ordered Ta<sub>0.5</sub>Nb<sub>0.5</sub>B<sub>2</sub> in Immm
functional: LAK
remark: doubtful: it includes the strain energy of another functional's geometry
ΔH<sub>mix</sub> relative to TaB<sub>2</sub> (P6/mmm) and NbB<sub>2</sub> (P6/mmm): -5.135 meV atom⁻¹